Calculated properties

formula & space group & theory & volume [Å3/atom] \\
\hline
Zn4SSe2Te & #160 & HSE06 & 19.4 \\
strontium hexafluorozirconate & #225 & PBEsol & 21.5 \\
Ti3C2P & #194 & N12 & 11.1 \\
TiAg2 & P4/nmm & PET-MAD-S 1.6 (machine-learned potential) & 17.2 \\